Computed values

Crystal	Space group	System	Functional	Total net spin on boron atoms [electrons]	Total net spin on carbon atoms [electrons]	Total net spin on nitrogen atoms [electrons]
h-BN	P63/mmc	C on N's site next to C on N's site, at the measured lattice, charge -1, spin 1/2, about C2v symmetry	r2SCAN on HSE06 geometries	0.15	0.67	0.18